compound  symmetry  system  theory  remark  result
tetragonal (P42/nmc) Hf0.5Zr0.5O2 with Al on 12.5% of the cation sites, Si on 6.25% of the cation sites and compensating vacancies on 3.12% of the O sites  -  stress-free, one quasi-random Hf13Zr13Al4Si2O62 cell  HSE06  the same calculation in r2SCAN+rVV10 missed its lab check; the tetragonal cell is distorted, and is tetragonal only on average; linear only in small fields  orientationally averaged static dielectric constant, clamped cell 23.7; lowest principal static κ at fixed strain 19.1; ε_2^S (static, ε_1^S ≤ ε_2^S ≤ ε_3^S, principal values) 25.3; largest principal static relative permittivity ε^S 26.8
gaseous RuBr3⁺  -  triplet, cation of: ruthenium tribromide  ωB97X-D3(BJ)  a ground state's spin is unsure  Ru–Br interatomic distance (central atom to ligand) 2.231 Å; Br–Ru–Br valence angle 113 degrees
bare Cu(111)  -  Cl atom (in Cl3MoO; bonded to Mo) of reacted MoOCl4 (split into Cl3MoO (on Cu) and Cl (on Cu)), coverage 1.14 per nm²  r2SCAN ΔSCF on r2SCAN+rVV10 geometries  not checked against measurements; other products may be lower  initial-state contribution to the Cl 2p3/2 core-level shift relative to Cl bonded to Mo in gas-phase MoOCl4, with the work function of the adsorbate-free surface added -1.34 eV
InGaZnO4  P2/m  interstitial H next to interstitial O, Ga and Zn ordered in rows, charge 0, spin 1/2, about C1 symmetry, nucleus: O with 1 Ga at 1.84 Å and 2 Zn at 1.95 to 2.02 Å, 2.33 Å from the atom with the most spin  r2SCAN on HSE06 geometries  this charge is never the stable one  quadrupolar coupling constant χ of oxygen-17 3.39 MHz; integrated spin magnetization in the atom's Voronoi volume 0.203 electrons
Ir(111)-(2×2) with 0.25 ML of O in fcc sites  -  C atom (bonded to H, C and N, and to Ir of the surface) of intact adsorbed pyrrole, coverage 0.98 × 10¹⁴ cm⁻²  PBEsol ΔSCF on r2SCAN+rVV10 geometries  its lab check passed, but had no case like this; a bond of the surface opens  C 1s core-level binding energy relative to E_F (calibrated against one experimental peak) 285.20 eV
(10-10) LaCl3 surface  -  reaction La(CO)* + CO(g) → La(CO)2* at a top La atom (originally bonded to 8 Cl), 1.96 nm² supercell  rev-vdW-DF2//r2SCAN+rVV10  not checked against measurements; a state may be metastable  reaction energy of the ligand's uptake -0.07 eV
c-[CCHCHCHCH]* + O* → c-[CCCHCHCH]* + OH* on Rh(211)  -  -  optB88-vdW//rev-vdW-DF2  not checked against measurements  surface reaction energy ΔE, each adsorbate in its own cell 0.14 eV
(0001) surface of wurtzite CoO bearing 5.7 bridging OH groups per square nanometre, representing cobalt native oxide  -  reaction Mo(NMe2)4 → Mo(NMe2)3* + NMe2* (with further changes of bonds; Mo(NMe2)4 = tetrakis(dimethylamido)molybdenum), supercell area 1.40 nm², p_gas = 10 Pa  transition-state theory on HSE06-D3(BJ)//r2SCAN+rVV10  r2SCAN+rVV10 missed its lab check on sticking probabilities; an electron probably moves on adsorption; includes a rearrangement of the surface; other bonds change too; the product can fall back, so it assumes a further step that takes 1 s; with estimated vibrations  log10 of the net rate per site in s⁻¹ at 150 °C, for this reaction in the absence of competing ones -0.2; log10 of the net rate per site in s⁻¹ at 250 °C, for this reaction in the absence of competing ones -3.4; log10 of the net rate per site in s⁻¹ at 350 °C, for this reaction in the absence of competing ones -5.7; log10 of the net rate per site in s⁻¹ at 450 °C, for this reaction in the absence of competing ones -7.4
SiH4* + Br* → SiH3* + HBr* over Mo(110) at an Br precoverage of 6.2 per nm²  -  supercell area of 1.12 nm²  r2SCAN+rVV10//rev-vdW-DF2  the same calculation in rev-vdW-DF2 missed its lab check on clean surfaces' barriers; an adsorbed state may be short-lived; the barrier may be too high, as the path starts above the reactants' lowest state; only an estimate, as no saddle converged; further bonds break past the saddle  reverse barrier referenced to the products adsorbed separately 0.72 eV
hydroxylated anatase TiO2(001), with 4.7 terminal OH per nm²  -  Hf atom (in C11H24HfN3; bonded to 3 N and 5 C, and to O of the surface) of reacted HfCp(NMe2)3 (turned into C11H24HfN3 (with H from the slab, on O)), coverage 0.78 per nm²  r2SCAN ΔSCF on r2SCAN+rVV10 geometries  its lab check passed, but had no case like this; the real surface's full reconstruction is left out; its calibration, in a metal, may not carry over; other products may be lower; less sure for a transition metal in a compound  BE(Hf 4f7/2) relative to E_vac of the surface prior to adsorption (single-line experimental calibration) 20.88 eV
one Mg atom on free-standing pristine monolayer 1H-TaS2  -  -  RPBE on rev-vdW-DF2 geometries  not checked against measurements  through-plane migration barrier across the sheet from the landing site 3.98 eV
wurtzite AlN with Y on 8.33% of the cation sites  -  (0001) film at 0% biaxial strain, one quasi-random Al44Y4N48 cell  r²SCAN  not checked against measurements  static dielectric constant in the c-plane, strain-clamped 8.48; static relative permittivity ε_r along c at constant strain 10.29
HCHO adspecies on the Si termination of NbSi2(10-12)  -  -  optB88-vdW//rev-vdW-DF2  the same calculation in rev-vdW-DF2 missed its lab check on binding energies; the surface itself rearranges  adsorption Gibbs free energy ΔG_ads(T, p) at T = 200 °C and p = 10 Pa, harmonic approximation -0.64 eV; adsorption Gibbs free energy ΔG_ads(T, p) at T = 300 °C and p = 10 Pa, harmonic approximation -0.37 eV; adsorption Gibbs free energy ΔG_ads(T, p) at T = 400 °C and p = 10 Pa, harmonic approximation -0.11 eV
the reaction Hdmap* → dmap* + H* on Al/Ni-terminated NiAl(110)  -  Hdmap: 1-dimethylamino-2-propanol, dmap: 1-dimethylamino-2-propoxide  r2SCAN+rVV10//rev-vdW-DF2  the same calculation in rev-vdW-DF2 missed its lab check  reaction barrier measured from the adsorbed reactant 0.30 eV; transition-state energy relative to the gas-phase reactant -0.91 eV
an interstitial O2 molecule in amorphous In-Ga-Zn oxide (In:Ga:Zn = 4:2:3)  -  at a site beside a void where it rests at charge 0 as a triplet O2 molecule, with O bonded to no metal, and O bonded to In at 2.59 Å  DD-PBE0  a learned potential made the glass; not checked against measurements, and a related check on crystals missed; one site in one model; includes a lasting rearrangement of the glass  effective U of the defect 0.55 eV
CH2CCHC adsorbed on Si-terminated PtSi(011) (axes b < a < c)  -  -  rev-vdW-DF2  -  nearest-neighbour C_ads–Si_surf distance 1.80 Å; nearest-neighbour C_ads–Pt_surf distance 2.23 Å; d_max(C-C) within the adsorbate 1.46 Å; maximum C–H bond distance in the adsorbate 1.10 Å
the gas-phase reaction Ru(C2H5)Cp(CO)2 → RuHCp(CO)2 + C2H4  -  -  CCSD(T)//PBE0-D3(BJ)  the same calculation in ωB97M-V missed its lab check on main-group barriers; a bond opens before this saddle, over an unknown barrier  enthalpy barrier at 298 K for one step 197.9 kJ/mol
clean Ge(001)-2×1  -  reaction Si2H6(g) → Si2H5* + H* (dissociative adsorption; Si2H5 goes to the Sn atom and H to the Ge atom) at neighbouring atoms of two dimers in one row (bare Ge and bare Sn), 2.56 nm² cell  HSE06-D3(BJ)//r2SCAN+rVV10  not checked against measurements  precursor-state adsorption energy before reaction (negative = bound) -0.76 eV; E_rxn (product vs. separated reactants) -1.24 eV
one O2 molecule on free-standing monolayer 1H-WS2 with two S vacancies, one in each face and as close as they can be  -  dissociated and chemisorbed  r2SCAN+rVV10  one such state, which may not be the lowest  net magnetic moment 0.00 μB
zinc-blende Ge0.5Si0.5  -  Ce at the Ge position  HSE06  less sure for a partly filled d or f shell; not converged with the cell's size; not checked against measurements  (+1/-1) thermodynamic transition level above the valence band edge 0.48 eV; (+1/-1) thermodynamic transition level below the conduction band edge 0.62 eV
Pca2_1 Hf0.5Zr0.5O2:(Y,Ge) with 12.5% Y and 6.25% Ge on the cation sublattice and 3.12% charge-compensating V_O on the O sublattice  -  stress-free, one Hf13Zr13Y4Ge2O62 SQS, monodomain, 1 = long axis, 3 = polarization direction with fluorite as the nonpolar reference  r²SCAN  not checked against measurements  second-order elastic constant C11 304 GPa; second-order elastic constant C22 363 GPa; second-order elastic constant C33 355 GPa; second-order elastic constant C23 116 GPa; second-order elastic constant C13 92 GPa; second-order elastic constant C12 116 GPa
hydroxylated m-ZrO2(-111) at a bridging OH coverage of 4.5 nm⁻²  -  surface Zr atom (bonded to 6 O, and to N of the adsorbate; 1.5 Å below the adsorbate-free surface's top heavy atom; one of 2 alike) beside the adsorbed product of the step O-H* + Hf(NMe2)4 → O-Hf(NMe2)3* + HNMe2, coverage 0.75 × 10¹⁴ cm⁻²  HSE06 ΔSCF on r2SCAN+rVV10 geometries  its lab check passed, but had no case like this; the product may have lower forms; less sure for a transition metal in a compound  ΔBE(Zr 3d5/2) vs. the substrate peak -0.05 eV
an adlayer of AlF on Al-terminated Al3Ta(110)  -  1.4 nm² cell  rev-vdW-DF2  not checked against measurements; lies above a mixture of thinner and denser layers in rev-vdW-DF2  E_ads per adsorbate at 2.2 nm⁻² (average, negative = bound) -1.66 eV; E_ads per adsorbate at 4.3 nm⁻² (average, negative = bound) -1.73 eV
the reaction CHCHCHCHCH* → CHCHCHCCH* + H* on Ni/Si-terminated NiSi(010) (axes b < a < c)  -  -  harmonic transition-state theory on optB88-vdW//rev-vdW-DF2  the same calculation in rev-vdW-DF2 missed its lab check on barriers; the surface itself rearranges  log₁₀ of the forward rate constant k_f (s⁻¹) at 200 °C 1.8; log₁₀ of the forward rate constant k_f (s⁻¹) at 300 °C 3.9; log₁₀ of the forward rate constant k_f (s⁻¹) at 400 °C 5.4
the aqueous cleavage of the Ge-Si bond of GeH(SiH3)2-SiH3 (a cluster model of SiGe) by HF2⁻  -  3 further explicit waters, etchant at 1 mol/L, direct path with no adduct  B3LYP-D4/C-PCM  this method missed its lab check; ωB97M-V's barriers for Ge and SiGe are far above those from measured etch rates  free energy rise between the two structures that determine the ωB97M-V barrier (25 °C) 181.3 kJ/mol
single-layer WSe2 with an amorphous Al2O3 overlayer  -  W atom (bonded to 6 Se at 2.52 to 2.53 Å; 3.2 Å into the monolayer WSe2 from the interface) in a stack  PBEsol ΔSCF on HSE06+D3(BJ) geometries  atoms' shifts narrowly missed their lab check; one small model of the interface  core-level W 4f binding-energy shift (relative to the mean line inside the monolayer WSe2) 0.01 eV; initial-state part of the W 4f shift (relative to the mean line inside the monolayer WSe2) 0.01 eV; final-state (screening) part of the W 4f shift (relative to the mean line inside the monolayer WSe2) 0.00 eV
alpha-Al2O3  -  Cl at the O position neighboring a vacant O site, charge 0, spin 1/2, about C1 symmetry, nucleus: O with 3 Al at 1.78 to 1.86 Å, 2.56 Å from the atom with the most spin  HSE06  -  ¹⁷O A-tensor eigenvalue of smallest magnitude -65.4 MHz; ¹⁷O principal hyperfine coupling constant (middle by magnitude) -65.5 MHz; principal component of A(¹⁷O) with the largest absolute value -88.1 MHz; core contribution to the ¹⁷O Fermi contact term 4.96 MHz
regular Si-Si bond with added H and Cl near the interface of SiO2 on Si(001) (model 2)  -  Si side of interface 1, d = 1.9 Å  HISS  one site in one model; shallow levels aren't counted  most stable charge state over the full Si bandgap 0.00 e
amorphous InGaZnO_x (In/Ga/Zn molar ratio 1/1/2)  -  O atom (bonded to 1 Ga and 3 Zn; 2.91 Å from the defect) at interstitial H (charge -1; as H on metal; nearest metals Zn at 1.7 Å, In at 1.9 Å, Zn at 2.3 Å, Zn at 2.9 Å and Ga at 3.1 Å)  HSE06 on r2SCAN geometries  such values missed their lab check; a learned potential made the glass; usually not the lowest form at this charge; includes a lasting rearrangement of the glass; the sign means little, as η is near 1  C_Q (e²qQ/h) of ¹⁷O -1.20 MHz
hexagonal yttrium iridium boride YIr3B2  P6/mmm  r²SCAN geometry  r2SCAN + spin-orbit coupling  -  product of bulk resistivity and electron mean free path for current along a, with constant mean free path 27.0 ×10⁻¹⁶ Ω m²; (ρ₀λ)_c, constant mean free path 9.38 ×10⁻¹⁶ Ω m²; resistivity times electron mean free path (same λ for all states, from the directional mean of the conductivity) 16.6 ×10⁻¹⁶ Ω m²
bond-breaking step Si2H6* → SiH3SiH2* + H* on oxygen-precovered ruthenium (0001), 11.8 O nm⁻²  -  supercell area of 1.02 nm²  harmonic transition-state theory on optB88-vdW//rev-vdW-DF2  the same calculation in rev-vdW-DF2 missed its lab check on clean surfaces' barriers  log10 of the reverse rate constant in s⁻¹ at 300 °C, per site at unit coverages 8.2
cubic RhAl intermetallic  Pm-3m  Cl randomly substituted for Rh, 2.8 defects per 100 lattice sites, i.e. 6% of the Rh sublattice  PBEsol  many defects may have changed form on relaxing  r.m.s. atomic displacement √⟨u²⟩ relative to the lattice sites 0.11 Å; largest principal strain against the perfect crystal at equal volume (in any cell, uncertain by up to 2 points) 0.6 %